First-principles data

Q: What does vdW-DF3-opt1 give for the vanadium selenide V2Se [P4/nmm] (lattice parameters set to V2Te values)?
A: The softest optical mode frequency at q = 0 (negative if unstable) is 23.81 cm^-1.

Task: estimate the PBEsol result for the calcium zirconium selenide Ca6ZrSe8 [Fm-3m] (biaxially strained by -0.75% in the (001) plane).
Answer: softest optical mode frequency at q = 0 (negative if unstable) 72.13 cm^-1

Q: What does r²SCAN give for the francium molybdenum copper iodide Fr2MoCuI6 [Fm-3m] (P = 1 GPa) (remark: not the ground state)?
A: The softest optical mode frequency at q = 0 (negative if unstable) is 15.86 cm^-1.

Task: estimate the r²SCAN result for the rubidium sodium zinc sulfide RbNaZnS2 [C2/c].
Answer: softest optical mode frequency at q = 0 (negative if unstable) 39.68 cm^-1, mean clamped-ion dielectric constant 3.714 and direction-averaged n(0) 1.927

Q: What does r²SCAN give for thenardite-type Cd2SiO4?
A: The softest optical mode frequency at q = 0 (negative if unstable) is 72.32 cm^-1, the lattice thermal conductivity at 300 K, averaged over x, y and z is 3.824 W m-1 K-1 and the directionally averaged lattice thermal conductivity at 300 K without isotope scattering is 3.850 W m-1 K-1.

Task: estimate the PBEsol result for HfVSi2O7 [C2] (at 4.5 GPa).
Answer: softest optical mode frequency at q = 0 (negative if unstable) 110.8 cm^-1

Task: estimate the PET-OMat-S (machine-learned potential) result for MnCo2Ge [Fm-3m] (at 2.5 GPa).
Answer: softest optical mode frequency at q = 0 (negative if unstable) 219.2 cm^-1

Task: estimate the PBEsol result for HfGeO4 [I41/a] (under uniaxial strain of +2.4% in the [100] direction, other dimensions fixed).
Answer: softest optical mode frequency at q = 0 (negative if unstable) 132.1 cm^-1, mean clamped-ion dielectric constant 4.806 and direction-averaged n(0) 2.192